Calculated properties

We ran r2SCAN shifted to the HSE06 gap + spin-orbit coupling on PbTh(AsO4)2 (C2/m) and found that its refractive index at 589 nm (along b) is 1.85, its refractive index at 589 nm (at 14° from a) is 1.87 and its refractive index at 589 nm (at 13° from c) is 1.94.

We ran r2SCAN+rVV10 shifted to the HSE06 gap on Tl4Nd3TmS8 (R-3m) and found that its refractive index at 589 nm (across c) is 2.76 and its refractive index at 589 nm (along c) is 2.82.

When Cs4Sn3Br10 (I4/mmm) is calculated with r2SCAN+rVV10 shifted to the HSE06 gap, the refractive index at 589 nm (across c) is 2.53 and the refractive index at 589 nm (along c) is 2.41.

When Ti2V2O7 (C2/m) is calculated with r2SCAN+U shifted to the HSE06 gap, the refractive index at 589 nm (perpendicular to the ab plane) is 2.15, the refractive index at 589 nm (along b) is 2.15 and the refractive index at 589 nm (along a) is 2.24.